Calculated properties

Ni3Sn2Sr (C2/m, No. 12) by DFT (r2SCAN) => nearest neighbours (Ni–Ni) 2.31 Å, nearest neighbours (Ni–Sn) 2.49 Å, nearest neighbours (Sr–Ni) 3.08 Å
Cs2BiPuO6 (Fm-3m) by r2SCAN+U => nearest neighbours (Pu–O) 2.03 Å, nearest neighbours (Bi–O) 2.38 Å, nearest neighbours (Cs–O) 3.12 Å
FeZr2 (C2/m, No. 12) by DFT (r2SCAN) => nearest neighbours (Zr–Fe) 2.58 Å
Ga6SnZn3 (Cmc2_1, No. 36) by DFT (r2SCAN) => nearest neighbours (Zn–Ga) 2.59 Å, nearest neighbours (Ga–Ga) 2.65 Å, nearest neighbours (Ga–Sn) 2.80 Å
Au4InMn (P4/mmm, No. 123) by DFT (r2SCAN) => nearest neighbours (Au–Au) 2.73 Å, nearest neighbours (Mn–Au) 2.83 Å, nearest neighbours (Au–In) 2.91 Å
Ag4CuPd7 (P-3m1, No. 164) by DFT (r2SCAN) => nearest neighbours (Pd–Cu) 2.60 Å, nearest neighbours (Ag–Ag) 2.79 Å, nearest neighbours (Pd–Pd) 2.79 Å
Ca5Y (P2/m) by DFT (r2SCAN) => nearest neighbours (Ca–Y) 3.77 Å, nearest neighbours (Ca–Ca) 3.80 Å
CsH6IrZn (P312, No. 149) by DFT (r2SCAN) => nearest neighbours (Ir–H) 1.66 Å, nearest neighbours (Zn–H) 1.96 Å, nearest neighbours (Cs–H) 2.81 Å